## an isolated pair of neutral Re and Ir atoms, lowest electronic state found, spin-unrestricted
scalar-relativistic ωB97M-V results
remark: unlike r2SCAN's
net number of unpaired spins at a separation of 0.6 Å: 0.00
net number of unpaired spins at a separation of 0.7 Å: 4
net number of unpaired spins at a separation of 0.8 Å: 4

## an isolated pair of neutral Tc and Re atoms, lowest electronic state found, spin-unrestricted
scalar-relativistic r²SCAN results
net number of unpaired spins at a separation of 1.8 Å: 2

## isolated neutral Lu–Hg atom pair, lowest state identified, spin-unrestricted SCF
scalar-relativistic ωB97M-V results
remark: unlike r2SCAN's
net number of unpaired spins at a separation of 1 Å: 1